{"formula": "Ca3Cr2Si3O12", "sg": "Ia-3d", "case": "temperature: 600", "xc": "Boltzmann equation in PET-OMat, on a structure that the potential relaxed and DFT didn't", "remark": "without scattering by spins", "phononic thermal conductivity κ_ph parallel to the crystallographic b axis at 600 K from the BTE with a machine learning potential (MLP) [W/(m·K)]": 4.17, "lattice thermal conductivity along [001] at 600 K obtained by solving the BTE with MLIP force constants [W/(m·K)]": 4.17}